Calculated properties

PBEsol on r²SCAN geometries gives titanium in place of an tantalum atom in amorphous Ta39Al14N47 (averaged over sites) (remark: not checked against measurements; a learned potential made the glass; sites were chosen for an easy hop of the host's atom) a defect-pair binding energy with a neighbouring V_Ta (positive: attractive, negative: repulsive) of -0.21 eV, a vacancy-mediated migration barrier into an adjacent Ta vacancy of 1.03 eV and a vacancy-assisted diffusion activation energy measured from the Ta self-diffusion value (difference of migration barriers, less the binding to the vacancy) of -0.28 eV.

RPBE on r²SCAN geometries gives gallium in place of an tantalum atom in amorphous TaB2 (averaged over sites) (remark: not checked against measurements; a learned potential made the glass; only 2 sites gave a value; sites were chosen for an easy hop of the host's atom) a defect-pair binding energy with a neighbouring V_Ta (positive: attractive, negative: repulsive) of 0.33 eV.

PBEsol on r²SCAN geometries gives Cu on Ta's site in amorphous Ta4N (mean over sites) (remark: not checked against measurements; a learned potential made the glass; sites were chosen for an easy hop of the host's atom) a defect-pair binding energy with a neighbouring V_Ta (positive: attractive, negative: repulsive) of 0.00 eV and a vacancy-assisted diffusion activation energy measured from the Ta self-diffusion value (difference of migration barriers, less the binding to the vacancy) of -0.16 eV.